ZnNiO2 (Pmmm) | HSE06 (remark: doubtful) | orientationally averaged effective hole mass (harmonic average) 0.837 m0
tetragonal KLiMgSe2 (No. 119) | PBEsol | electron effective mass m* 0.23 m0
tetragonal BeSeO4 (No. 82) | HSE06 | V/N 13.3 Å^3/atom
tetragonal Cs3Ag2Cl (No. 123) | SCAN | calculated direct band gap 1.403 eV
tetragonal Ba2HfS4 (No. 139) | r2SCAN | calculated direct band gap 1.338 eV
trigonal Tl2Ga2S3Te (No. 156), at 1 GPa | rVV10 | calculated band gap 0.16 eV
tetragonal AgAlSnS4 (No. 82), under biaxial strain of +0.8% in the (001) plane | r2SCAN | static dielectric constant 8.4
tetragonal MgTl2SiTe4 (No. 121) | PBEsol | electron effective mass m* 0.31 m0